intermetallic Sc3Pt2In (P4/mmm) was studied in vdW-DF-C09, where its atomic volume equals 19 Å3/atom.

Within PET-OMat-S (machine-learned potential), the strontium hafnium cobalt arsenide SrHfCoAs2 (I-4m2) is found to have an enthalpy of formation of -0.8 eV atom⁻¹.

ordered HfS0.5Se1.5 (P-1) (in the Ti2SSe3 lattice) was studied in DFT-r2SCAN, where its density of states within about 0.4 eV of the Fermi energy equals 0.101 states/eV per atom.

Within AM05, intermetallic Nb3Co2Cu (P-3m1) (+2% [11-20] uniaxial strain) is found to have an atomic volume of 14 Å3/atom.

Within HSEsol, the hafnium nickel silicide HfNi2Si2 (I4/mmm) (under an applied pressure of 20 GPa) (remark: without LO-TO splitting) is found to have a highest phonon wavenumber at q = 0 (without LO–TO splitting) of 596 cm⁻¹.

Within r2SCAN+rVV10, HfZrSe3Te (P3m1) (+1% biaxial strain in the (0001) plane) is found to have a softest optical mode frequency at q = 0 (negative if unstable) of 22.46 cm⁻¹.

CsKO2Cl (Cm) was studied in DFT-PBEsol (remark: doubtful: the average over energy may be far from the value at the Fermi level itself, and can even change the other way), where its density of states within about 0.4 eV of the Fermi energy equals 1.049 states/eV per atom.

Within DFT-PBEsol, the calcium magnesium selenide CaMg5Se6 (C2/m) (under an applied pressure of 8 GPa) is found to have a softest optical mode frequency at q = 0 (negative if unstable) of 104.6 cm⁻¹, a mean clamped-ion dielectric constant of 6.635 and a zero-frequency electronic refractive index (directional average) of 2.576.

intermetallic NiPt (Pm-3m) was studied in DFT-PBEsol, where its density of states within about 0.2 eV of the Fermi energy equals 1.700 states/eV per atom.

the cesium rubidium tin oxide CsRbSn2O3 (R-3m) ((10-10) in-plane biaxial strain of -0.8%) was studied in SCAN+rVV10, where its energy difference ΔE with respect to the unstrained lattice equals 0.750 meV/atom and its mean biaxial stress (tension positive) equals -0.475 GPa.

Within TASK, the sodium lithium tantalum sulfide NaLiTa2S4 (P-3m1) is found to have a hole conductivity effective mass (directional harmonic mean) of 0.564 m₀.

Within DFT (LDA), the cadmium arsenide CdAs2 (I4122) (under an applied pressure of 3 GPa) is found to have an atomic volume of 22 Å3/atom.